Calculated properties

ScGaO3 (R-3), R-3 order with 38% unlike pairs; PBEsol; total-energy difference E − E(ordered R3c): -0.764 meV/atom
ScAlO3 (scandium orthoaluminate) (R3), R3-type order, 71% pairs of dissimilar atoms; PBE (remark: doubtful: it includes the strain energy of another functional's geometry); total-energy difference E − E(ordered R3c): 34.07 meV/atom
LiNbO3 (R3), R3 order with 71% unlike pairs; PBE (remark: doubtful: it includes the strain energy of another functional's geometry); total-energy difference E − E(ordered R3c): 80.65 meV/atom
AlGaO3 (R32), R32-type order, 88% pairs of dissimilar atoms; MACE-MPA-0 (machine-learned potential); total-energy difference E − E(ordered R3c): 7.245 meV/atom